First-principles data

When Hg_{Ga} (site 1 of 5) in Ga5Al2As5Sb2 (P1) (site fraction 1/10) is calculated with r2SCAN+SOC (remark: doubtful: it includes the strain energy of another functional's geometry), the substitution energy is 1.3 eV.
We ran DFT (r2SCAN) on zinc substituting for boron (site 1 of 5) in magnesium heptaboride (Imma) (1 in every 28 substituted) and found that its substitution energy is 3.9 eV.
We ran PBEsol+SOC on Cd substituting for Mg in MgScCu2 (Fm-3m) (1 in 8) and found that its substitution energy is -0.1 eV.
We ran MACE-MPA-0 (machine-learned potential) on Cd_{Al} in Fe2AlB2 (P4/mbm) (site fraction 1/6) and found that its substitution energy is 3.2 eV.
When Bi_{Hf} in HfSnS4 (Imma) (site fraction 1/4) is calculated with DFT-PBEsol, the substitution energy is 4.4 eV.
We ran r2SCAN+rVV10 on Bi_{Nb} in double perovskite strontium aluminum niobate (site fraction 1/4) and found that its substitution energy is 8.2 eV.
When B_{Si} (next to 3 Ge and 1 Sn) in ordered Si0.5Ge0.25Sn0.25 (R-3m) (site fraction 1/16) is calculated with optB88-vdW (remark: doubtful: it includes the strain energy of another functional's geometry), the substitution energy is 1.1 eV.
When As_{Co} in hexagonal tricobalt nitride (site fraction 1/18) is calculated with MACE-MPA-0 (machine-learned potential), the substitution energy is 0.6 eV.
When Fe substituting for In in SrLa2InN (P2/m) (1 in 6) is calculated with MACE-MPA-0 (machine-learned potential), the substitution energy is 3.0 eV.
We ran MACE-MPA-0 (machine-learned potential) on Pt substituting for Ni in MnPdNiAu (I-4m2) (1 in 8) and found that its substitution energy is -0.4 eV.
When Sn_{Sb} in ordered InAs0.2Sb0.8 (I-4) (site fraction 1/12) is calculated with SevenNet-0 (machine-learned potential), the substitution energy is 0.4 eV.
We ran PET-MAD-S 1.6 (machine-learned potential) on B_{C} in Zr3AlC2 MAX phase (site fraction 1/16) and found that its substitution energy is 1.4 eV.